DFT results

## wurtzite zinc monoxide, F_O-Na_Zn, charge 0, atom: Na with 3 O at 2.16 to 2.18 Å and 1 F at 2.19 Å, part of the defect
DFT (r2SCAN) results
Na Bader charge q (ground state): 0.85 e

## Na adatom on freestanding pristine 1H-MoS₂ monolayer, biaxially stretched by 6%, where it lands
r2SCAN+rVV10 results
q_Bader(Na): 0.91 e
r_min(Na–S): 2.78 Å
r_min(Na–Mo): 3.47 Å